With HSE06, we obtain for the CaNi4Sn6 (001) surface in I-42m, tetragonal (14.0 Å film) (remark: doubtful: it includes the strain energy of another functional's geometry) a surface energy per unit area of 0.5 J/m².
Calculations on the (110) facet of neptunium diantimonide (NpSb2) in Cmce, orthorhombic (8.6 Å film) with r²SCAN (remark: doubtful: it includes the strain energy of another functional's geometry) yield a surface energy per unit area of 0.5 J/m².
Calculations on the (110) surface of Heusler TiCo2Al in Fm-3m (8.1 Å film) with GGA-PBEsol yield a surface energy per unit area of 2.4 J/m².
With LDA, we obtain for the perovskite YGaO3 (001) surface in Pnma, orthorhombic (10.5 Å film) (remark: doubtful: it includes the strain energy of another functional's geometry) a surface energy per unit area of 1.7 J/m².